DFT results

gas-phase dissociative ionization e⁻ + Cu(acac)(thf) → Cu(acac) + THF⁺ + 2 e⁻, acac: acetylacetonato, thf: tetrahydrofuran by ωB97M-V//ωB97X-D3(BJ) (remark: not checked against measurements) → 0 K thermochemical threshold energy 10.10 eV
O interstitial in amorphous In-Ga-Zn-O (In:Ga:Zn = 5:1:6), at a site where it rests at charge 0 as a peroxide ion, with O bonded to Ga at 1.88 Å, In at 2.37 Å, and O bonded to Zn at 2.01 Å, Zn at 2.12 Å, In at 2.36 Å by HISS (remark: a learned potential made the glass; not checked against measurements, and a related check on crystals missed; a single hole may be bound too weakly; one site in one model; includes a lasting rearrangement of the glass) → trap depth E_c − E_t (0/−) 1.34 eV, acceptor ionization energy (0/−) 1.69 eV
V2AlC (vanadium aluminum carbide) (P63/mmc), Al-site Li by RPBE on r²SCAN geometries (remark: not checked against measurements) → dissolution energy of Li with elemental bulk Li and Al as reference states 1.21 eV
HfSiO4 (I41/amd), B on Si's site next to P on Si's site, charge 0, Cs symmetry, local vibrational mode: the 2nd highest of 6, mostly of atoms other than the defect's P and B, in a phonon gap by DFT-r2SCAN (remark: its lab check passed, but had no case like this) → vibrational frequency in the harmonic approximation 853 cm^-1
hydroxylated monoclinic HfO2(-111), with 2.3 terminal OH and 2.3 bridging OH per nm², surface Hf atom (bonded to 6 O; 2.1 Å below the adsorbate-free surface's top heavy atom) beside reacted Ta(NtBu)(NEt2)3 (turned into C16H40N4Ta (with H from the slab, on O)), coverage 0.57 per nm² by r²SCAN ΔSCF on r²SCAN+rVV10 geometries (remark: its lab check passed, but had no case like this; its calibration, in a metal, may not carry over; other products may be lower; less sure, as electrons probably drifted into a level that the hole pulls down; less sure for a transition metal in a compound) → BE(Hf 4f7/2) relative to E_vac of the surface prior to adsorption (single-line experimental calibration) 21.44 eV
surface-hydroxylated m-ZrO2(-111) (4.5 OH_br/nm²), C atom (bonded to H and 2 N; C-N 1.33 to 1.35 Å) of intact adsorbed 1,2,4-triazole, coverage 0.75 per nm² by PBEsol ΔSCF on r²SCAN+rVV10 geometries (remark: not checked against measurements) → core-level C 1s binding-energy shift (relative to C bonded to H and 2 N in gaseous triazole, 1.32 and 1.36 Å from its heavy neighbours) -0.89 eV
a-In–Ga–Zn–O with cation ratio In:Ga:Zn = 1:2:1, 13 O atoms (those within 4 Å of the defect) at an O vacancy holding one H (charge +1; as H on metal; the missing O was bonded to 2 In, 1 Ga and 1 Zn; nearest metals Zn at 2.0 Å, In at 2.2 Å, In at 2.3 Å, Ga at 2.5 Å and In at 3.3 Å) by DFT-r2SCAN (remark: not checked against measurements; a learned potential made the glass; without the cell's charged background, about 0.2 eV higher per unit of positive charge) → average initial-state O 1s core-level binding energy shift relative to the same atoms in the defect-free structure 0.15 eV
anatase TiO2 with 1 Nd for Ti and 1 Ta for Ti in 16 formula units, lowest arrangement found, stress-free, space group P1, the ideal anatase cell's axes a ≤ b by r²SCAN+rVV10 (remark: not checked against measurements) → unit-cell dimension a 3.782 angstrom, lattice parameter b 3.808 angstrom, c 9.921 angstrom, V/Z 35.71 Å³, largest deviation of α, β or γ from 90° 0.6 degrees
initially unpassivated molybdenum (211) surface with nitrogen adsorbed to an areal density of 4.1 atoms/nm², reaction N(g) → N(surface), 0.97 nm² cell by rev-vdW-DF2//r²SCAN+rVV10 (remark: r2SCAN+rVV10 missed its lab check; a rebuilt layer, which a real surface needn't reach; r2SCAN+rVV10's magnetism here may be an artefact) → coverage-averaged reaction energy, 0 → this coverage -6.74 eV
the reaction CH* → C* + H* on Si-terminated tetragonal WSi2(112) precovered with 4.8 F per nm², 1.24 nm² cell by harmonic transition-state theory on RPBE//rev-vdW-DF2 (remark: the surface itself rearranges) → log10(k_f/s⁻¹) at 200 °C -5.0, log10(k_f/s⁻¹) at 300 °C -1.8, log10(k_f/s⁻¹) at 400 °C 0.5, lg(k_rev/s⁻¹) at 300 °C, site-normalised, unit coverages 7.8
in-plane migration of the substitutional W plus Ni-site vacancy pair along the Σ3 (111)[1-10] symmetric tilt boundary of NiAl with the CsCl structure by DFT-PBEsol (remark: not checked against measurements) → ΔE_seg (reference: same defect in bulk NiAl, negative = segregation favored) -0.57 eV
amorphous Ga-Zn oxide (Ga:Zn = 1:2), Zn atom (neighbours O at 1.92, 2.06 and 2.28 Å; H at 1.55 Å; nearest metal Zn at 3.26 Å; 1.55 Å from the defect) at interstitial H (charge -1; as H on metal; nearest metals Zn at 1.6 Å, Ga at 2.9 Å, Zn at 3.0 Å, Zn at 3.2 Å and Ga at 3.4 Å) by LAK ΔSCF on r²SCAN geometries (remark: not checked against measurements; a learned potential made the glass; usually not the lowest form at this charge; without the cell's charged background, about 0.2 eV higher per unit of positive charge) → E_B(Zn 2p) − ⟨E_B(Zn 2p, defect-free film)⟩ -0.32 eV
isolated Pd atom on F–Si(111) with one F bonded to every outermost Si atom by transition-state theory on rev-vdW-DF2 with r²SCAN+rVV10's prefactor (remark: the same calculation in r2SCAN+rVV10 missed its lab check on barriers; the adatom is metastable, as it's lower once it enters or rearranges the surface; it lies within the top layers, so is no ordinary adatom; the saddle lies beneath the surface; an idealized termination) → adatom hop rate per path along the easy diffusion direction at 25 °C 1.6e+09 s⁻¹, adatom hop rate per path along the easy diffusion direction at 100 °C 7.1e+09 s⁻¹, adatom hop rate per path along the easy diffusion direction at 250 °C 3.9e+10 s⁻¹, adatom hop rate per path along the easy diffusion direction at 400 °C 1e+11 s⁻¹
a-In–Ga–Zn–O with cation ratio In:Ga:Zn = 2:1:1, O atom (bonded to 2 Ga and 2 Zn; 2.30 Å from the defect) at an O vacancy with one H 2.9 Å away (charge -1; as H on metal; the missing O was bonded to 2 In, 1 Ga and 1 Zn; the metals nearest to the vacant site are Ga at 1.6 Å, In at 1.9 Å, Zn at 2.3 Å, In at 2.3 Å and Zn at 3.0 Å) by DFT-r2SCAN (remark: such values missed their lab check; a learned potential made the glass; it may ionize in a larger cell; metals trap two of the electrons, and in HSE06 such forms are almost never as stable as charge +1) → nuclear quadrupole coupling constant C_Q of ¹⁷O 2.01 MHz, asymmetry parameter of the nuclear quadrupole interaction 0.29
α-germanium, complex formed by substitutional Al and substitutional S, at the measured lattice, charge 0, spin 1/2, about C3v symmetry, nucleus: S with 1 Al at 2.41 Å and 3 Ge at 2.51 to 2.52 Å, part of the defect, 2.51 Å from the atom with the most spin by DD-PBE0 on HSE06 geometries (remark: the cell is far too small for this state; sensitive to the k-mesh; the isotropic part lacks core polarization) → isotropic hyperfine parameter a for ³³S 204 MHz, anisotropic ³³S hyperfine parameter b (A∥ = a + 2b) 3.15 MHz
reaction ScCp3* → ScCp2* + (Cp)* on Al/Sc-terminated Al3Sc(111) precovered with 10.3 Sc per nm², 2.03 nm² cell by harmonic transition-state theory on r²SCAN+rVV10//rev-vdW-DF2 (remark: the same calculation in rev-vdW-DF2 missed its lab check on clean surfaces' barriers; may include the slab's own magnetism; the program warned about an electronic state; only an estimate, as no saddle converged; may be too fast, as any rise to the separated fragments isn't counted) → log10 of the reactive sticking probability at 300 °C 0.0
reaction CO* → C* + O* on Al/Cu-terminated η2-CuAl(001) (axes b < c < a) by rev-vdW-DF2 (remark: the surface itself rearranges) → TS C···O distance (bond cleavage) 2.03 angstrom, ν‡ (magnitude of the imaginary frequency, fixed slab) 268 cm^-1, Q_ads^TS (Bader, net) -2.88 e, change in forward activation energy on including zero-point energy -0.04 eV
4-layer stack of WSi2N4 in AbBcBbA CaAbAaC AbBcBbA BcCaCcB stacking, sites lettered from the bottom, anions in capitals by optB86b-vdW (remark: not checked against measurements; this method probably binds layers somewhat too strongly) → interlayer adhesion energy per interface 27.57 meV/Å²
BN (boron nitride) (F-43m), B self-interstitial, net spin 1 μB at charge +2 and 0 μB at charge +1 by DFT-r2SCAN (remark: one charge is never the lowest (negative U); this method missed its lab check) → trap level E_t − E_v (2+/+) 0.73 eV, trap depth E_c − E_t (2+/+) 4.27 eV
aqueous Si(SiH3)3–Br + F⁻ reaction (Si–Br scission, cluster model of Si after halogen etching), 1 further explicit water, etchant at 1 mol/L, associative path by r²SCAN-D4/SMD//B3LYP-D4 (remark: this method missed its lab check; rough, as its top isn't a saddle; with so few waters the barrier may be far off) → Δ‡G at 25 °C (greatest increase from the reactants or any preceding local minimum) 21.7 kJ/mol, lg(k/s⁻¹) per bond from Eyring theory at 25 °C and c(etchant) = 1 mol/L 9.0
WC (tungsten carbide) (P-6m2), WC-type structure, in uniaxial strain normal to (11-20), lateral lattice held by RPBE (remark: not checked against measurements) → ideal strength under uniaxial strain (first maximum of the true stress) 70.9 GPa, engineering strain at the peak of the tensile stress–strain curve 27 %
ligand redistribution AlH2(CH3)(g) + SiH4(g) → AlH3(g) + SiH3CH3(g) by ωB97M-V//ωB97X-D3(BJ) → ratio of the Eckart tunneling-corrected to the uncorrected rate constant for the highest TS at 100 °C 1.1, ratio of the Eckart tunneling-corrected to the uncorrected rate constant for the highest TS at 200 °C 1.1, ratio of the Eckart tunneling-corrected to the uncorrected rate constant for the highest TS at 300 °C 1, ratio of the Eckart tunneling-corrected to the uncorrected rate constant for the highest TS at 400 °C 1
cyclic C(CH3)(SiCl)CHCHCHCH adsorbed on the Si-terminated HfSi(210) surface (lattice parameters b < c < a) by optB88-vdW//rev-vdW-DF2 (remark: the same calculation in rev-vdW-DF2 missed its lab check; some starts fell apart, so it may be short-lived) → formation energy relative to CH4(g), SiH4(g), HCl(g) and H2(g) 3.82 eV
an As dangling bond (backed by one Al, one Ga and one In) near the interface of Al2O3 on As-terminated In0.5Ga0.5As(001), 1.1 Å into the In0.5Ga0.5As from interface 1, the upper As-terminated (001) face of In0.5Ga0.5As against Al2O3, total charge 0, reaction: As-H + H′2 → As-H′ + HH′ by r²SCAN + harmonic transition-state theory (remark: one path at one site in one model; an end point may not be fully relaxed; more than one step, with one saddle converged; the path dips below its end; only H's modes are counted; no tunnelling; not checked against measurements) → hydrogen/deuterium rate ratio of the back reaction at 125 °C 4.2, hydrogen/deuterium rate ratio of the back reaction at 400 °C 2.7